According to rev-vdW-DF2, a Nb substitutional on Sn (site 1 of 2) in HfSn2PtSe8 (#156) (substituted fraction x = 1/6) (remark: doubtful) has a ΔE_sub of -1.2 eV.
According to PET-OMat-S (machine-learned potential), a Zn substitutional on Co in LaRh2CoB (#10) (substituted fraction x = 1/6) has a ΔE_sub of 0.0 eV.
At the optB88-vdW level, a Sb substitutional on Se in plumboselite (Pb3SeO5) (substituted fraction x = 1/4) (remark: doubtful: it includes the strain energy of another functional's geometry) shows a ΔE_sub of 0.1 eV.
According to vdW-DF-cx, a Mn substitutional on Ti (site 5 of 5) in Ti7VSi8 (#47) (substituted fraction x = 1/14) (remark: doubtful: it includes the strain energy of another functional's geometry) has a ΔE_sub of 1.0 eV.
At the PBEsol level, a Cl substitutional on Te (site 3 of 8) in Cd7ZnTe8 (#156) (substituted fraction x = 1/24) shows a ΔE_sub of 0.2 eV.
According to HSE06, a Ge substitutional on P in Rb4CdP2 (#166) (substituted fraction x = 1/8) has a ΔE_sub of 1.5 eV.
At the TM level, S substituting for N (site 3 of 4) in Hf5Zr2C3N4 (Cm) (1 in 12) (remark: doubtful: it includes the strain energy of another functional's geometry) shows a ΔE_sub of 1.9 eV.
At the PBEsol level, a Se substitutional on P in BaIrP (#198) (substituted fraction x = 1/8) shows a ΔE_sub of 0.3 eV.